Computed values

otherwise H-covered Si(111), band of the Si-H stretch of SiH bonded to three Si (2 modes per cell) at the reacting site after the step SiHCl3(g) → SiHCl2* + Cl* (at two neighbouring top atoms (bare Si and bare Si)), 1.2 nm² cell by r2SCAN+rVV10 (remark: not checked against measurements; the product may have lower forms) -> IR intensity per cell with the field normal to the surface 11 km/mol